Computed values

[r2SCAN + SOC] BaYAuTe2Se in Cmcm (remark: The undoped crystal's own electrons and holes change the coefficient by 10 μV/K or more up to 10¹⁸ per cm³ at 900 K, and the second set's often at heavier doping and lower temperature too. Those values hang on the gap, and on giving electrons and holes the same relaxation time. r2SCAN usually makes a gap too narrow. HSE06 gives these bands a gap of 1.18 eV): electrical conductivity per relaxation time σ/τ of the undoped material at 600 K = 0.00063 ×10¹⁸ per Ω m s, electrical conductivity per relaxation time σ/τ of the undoped material at 900 K = 0.020 ×10¹⁸ per Ω m s
[HSE06 + SOC] potassium antimonide (KSb₂) in C2/m: electrical conductivity per relaxation time σ/τ of the undoped material at 600 K = 0.023 ×10¹⁸ per Ω m s, electrical conductivity per relaxation time σ/τ of the undoped material at 900 K = 0.30 ×10¹⁸ per Ω m s
[r2SCAN + SOC] IrPTe in Pbca (remark: The undoped crystal's own electrons and holes change the coefficient by 10 μV/K or more up to 10¹⁸ per cm³ at 900 K, and the second set's often at heavier doping and lower temperature too. Those values hang on the gap, and on giving electrons and holes the same relaxation time. r2SCAN usually makes a gap too narrow. HSE06 gives these bands a gap of 1.54 eV): electrical conductivity per relaxation time σ/τ of the undoped material at 600 K = 0.00031 ×10¹⁸ per Ω m s, electrical conductivity per relaxation time σ/τ of the undoped material at 900 K = 0.017 ×10¹⁸ per Ω m s
[r2SCAN + SOC] strontium calcium telluride (SrCaTe₂) in R-3m: electrical conductivity per relaxation time σ/τ of the undoped material at 900 K = 0.00017 ×10¹⁸ per Ω m s